Simulation summary

DFT (r2SCAN) gives Al substituting for Zn (site 1 of 2) in MgZn4 [C2/m] (1 in 24) (remark: doubtful) a ΔE_sub of 0.00 eV.